Q: What does r2SCAN+rVV10 give for a free-standing ZrO<sub>2</sub> slab (parent phase: polar orthorhombic Pca21, orientation: (101), cation layers: 12) (c-axis polarization, 37 Å² cell, 3 H<sub>2</sub>O added to each surface, 1 H⁺ relocated from the positively poled to the negatively poled surface) (remark: the same calculation in HSE06 missed its lab check; sensitive to the arrangement of H; the k-mesh can miss a band edge)?
A: The ionisation energy I from bulk E<sub>v</sub> at the surface with positive bound charge is 5.52 eV and the ionization energy from the bulk VBM at the negative polar surface is 5.38 eV.

Q: What does r2SCAN+rVV10 give for a free-standing (110) film of 6 cation layers cut from tetragonal (P42/nmc) HfO2 (indexed on a 3.6 × 3.6 × 5.2 Å cell, 1×2 cell, bare, held to its symmetry) (remark: the same calculation in HSE06 missed its lab check; keeps its phase only while its symmetry is held; the k-mesh can miss a band edge)?
A: The ionisation energy from the bulk band edge (mean of both faces) is 8.57 eV.

Q: What does one-shot HSE06 on r2SCAN+rVV10 orbitals and geometries give for a freestanding (100)-oriented monoclinic Hf<sub>0.5</sub>Zr<sub>0.5</sub>O<sub>2</sub> (P21/c) thin film with a thickness of 6 cation layers (hafnium planes alternating with zirconium planes, each surface carrying 2 NH in place of 2 O per 27 Å² cell) (remark: not checked against measurements; sensitive to the arrangement of H; the k-mesh can miss a band edge)?
A: The ionization energy averaged over both surfaces is 6.41 eV, the depth of the conduction band minimum below the vacuum level, averaged over both faces is 1.47 eV and the calculated band gap (counting any surface states) is 4.94 eV.